Computed values

At the r²SCAN+rVV10 level, a t-Hf<sub>0.5</sub>Zr<sub>0.5</sub>O<sub>2</sub> (101) slab in vacuum (P42/nmc, 5 cation layers) (Miller indices referred to a 3.6 × 3.6 × 5.2 Å cell, alternating Hf and Zr planes, 3 H<sub>2</sub>O adsorbed per 45 Å² cell on each surface) (remark: not checked against measurements; it may have no barrier to the lower form; sensitive to the arrangement of H; only metastable; the k-mesh can miss a band edge) shows an electron affinity χ of the lower-E<sub>vac</sub> face, referenced to the bulk conduction band minimum of 1.62 eV. At the one-shot HSE06 on r²SCAN+rVV10 orbitals and geometries level, a slab model of the antipolar orthorhombic Pbca ZrO<sub>2</sub> (001) surface (free-standing, 6 cation layers) (orientation given for a 10.1 × 5.3 × 5.1 Å bulk cell, each surface carrying 2 adsorbed HF per 53 Å²) (remark: not checked against measurements; sensitive to the arrangement of H; the k-mesh can miss a band edge) shows an electron affinity (EA) based on the bulk conduction band edge, averaged over the top and bottom surfaces of 2.51 eV.